Task: estimate the r2SCAN result for a (102)-oriented surface of Sc3IrSi3 in Pnma.
Answer: surface energy σ 1.70 J/m2

Task: estimate the r2SCAN result for a (112)-oriented surface of TcFe6Si in Cmmm.
Answer: surface energy σ 2.50 J/m2

Q: What does PBEsol give for a (105)-oriented surface of CeOs2Si2 in I4/mmm?
A: The surface energy σ is 2.03 J/m2.

Q: What does r2SCAN give for a (211)-oriented surface of Li2SrGeTe4 in I-42m?
A: The surface energy σ is 0.35 J/m2.